First-principles data

1. PdCoO2 delafossite, substitutional Rh impurity at the Pd site, 1 in 7: vdW-DF3-opt1 (remark: doubtful: it includes the strain energy of another functional's geometry) energy of substitution 0.17 eV
2. Nb4AlC2P (#187): DFT (PBEsol) E_f -0.74 eV per atom
3. InAl2NAs2 (Cm), (010) surface, 5.6 Å film: DFT-LDA ionization potential (IP) 5.17 eV
4. (101) V5S4 surface (#87), 11.8 Å film: r2SCAN meta-GGA work function φ 3.80 eV